When Pd$_{3}$In$_{7}$ (Im$\bar{3}$m, #229) is calculated with SOGGA, the mean density of states in a window of roughly ±0.4 eV centred on E$_{F}$ is 0.234 states/eV per atom.

We ran HSE06 on a neutral Pd vacancy in Ta3Pd (Pm-3n) (32-atom cell) and found that its mean density of states in a window of roughly ±0.4 eV centred on E$_{F}$ is 0.722 states/eV per atom.